Simulation summary

| Formula | Space group | Theory | Remark | m$_{e}$* [m_0] |
|---|---|---|---|---|
| Cd2HgZnTe4 | Pm | DFT-HSE06 | - | 0.08 |
| Cs$_{2}$Al$_{2}$P$_{2}$S | C2/m, no. 12 | HSE12s+SOC | - | 0.40 |
| Ge$_{2}$NiCl$_{6}$ | P$\bar{3}$, no. 147 | r²SCAN+SOC | - | 3.13 |
| BaPBiO$_{6}$ | P312, no. 149 | DFT-HSE06 | - | 0.52 |
| MnGeF$_{6}$ | P$\bar{1}$, no. 2 | DFT-HSE06 | - | 0.57 |
| Li4OI2 | I4/mmm | DFT-r2SCAN | - | 0.63 |
| CsTl2NbTe4 | I-42m | mBEEF | doubtful | 1.25 |
| ScIn$_{3}$O$_{4}$Cl$_{2}$Br$_{2}$ | Fmm2, no. 42 | HSE06+D3(BJ) | - | 0.36 |
| Sr$_{2}$SeH$_{2}$ | I4/mmm, no. 139 | DFT-r2SCAN | - | 0.45 |
| Ba$_{4}$AsI$_{5}$ | C2/m, no. 12 | DFT-r2SCAN | doubtful | 0.53 |
| MgWO4 | C2/c | DFT-r2SCAN | - | 2.11 |
| zinc aluminum tin oxide (ZnAl$_{2}$SnO$_{6}$) | P$\bar{3}$m1, no. 164 | HSE06+D3(BJ) | - | 0.46 |
| K$_{2}$AgOI | P4/mmm, no. 123 | TASK | - | 0.37 |
| ordered Ga$_{0.875}$Al$_{0.125}$Sb | R3m, no. 160 | DFT-r2SCAN | - | 0.03 |
| Zn4TaPN6 | Cm | DFT-r2SCAN | doubtful | 0.93 |
| ordered In$_{0.5}$Ga$_{0.5}$Se$_{0.75}$S$_{0.25}$ | Pm, no. 6 | DFT-r2SCAN | doubtful | 0.39 |
| lithium cadmium tin sulfide (Li$_{2}$CdSnS$_{4}$) | I$\bar{4}$2m, no. 121 | PBEsol+D3(BJ) | - | 0.24 |
| CuInSiSe$_{4}$ | I$\bar{4}$, no. 82 | MS0 | - | 0.19 |
| titanium silver chloride (TiAgCl$_{6}$) | P$\bar{1}$, no. 2 | DFT-HSE06 | doubtful: it relaxed to a cell whose proportions differ from the given one's by over 8% | 1.79 |
| YInOSe$_{2}$ | P4/nmm, no. 129 | DFT-r2SCAN | doubtful | 0.23 |
| cubic perovskite BaSiO3 | Pm-3m | DFT-PBEsol | - | 0.24 |
| Ga5As4Sb | I-4m2 | DFT-HSE06 | - | 0.05 |
| barium strontium gold arsenide (BaSrAuAs) | F$\bar{4}$3m, no. 216 | WC | - | 0.13 |
| NaAsTi$_{2}$O$_{6}$ | C2/m, no. 12 | DFT-r2SCAN | - | 1.45 |
| Au$_{4}$H$_{4}$SeS$_{3}$ | Cm, no. 8 | rev-vdW-DF2 | - | 0.43 |
| Sc2AlGaN4 | C2/m | HISS | doubtful | 0.42 |
| ordered AlP$_{0.875}$As$_{0.125}$ | P3m1, no. 156 | rMS-RPBEl | - | 0.34 |
| Ba2InBiO6 | R-3 | DFT-PBEsol | - | 0.55 |
| RhPTe | P2$_{1}$3, no. 198 | DFT-PBEsol | - | 1.67 |
| yttrium gallium aluminum arsenide (YGa$_{4}$AlAs$_{6}$) | P3m1, no. 156 | r²SCAN+D3(BJ) | - | 0.12 |
| Sr3La2O6 | I4/mmm | DFT-r2SCAN | - | 0.42 |
| ScWN3 | Pmc21 | mTASK | - | 0.61 |